DFT results

| crystal | symmetry | case | method | remark | substitution energy [eV] |
|---|---|---|---|---|---|
| copper indium oxide Cu₆InO₈ | I4/mmm | S_O, 1 in 16 | DFT (LDA) | doubtful: it includes the strain energy of another functional's geometry | 2.59 |